HSE06 predicts that Nb5Co4Ru2Pt [Imm2] (remark: doubtful: it includes the strain energy of another functional's geometry) has an energy relative to the composition-weighted average of Nb5Ru6Pt and Nb5Co6Pt in their Immm forms of -17.69 meV per atom.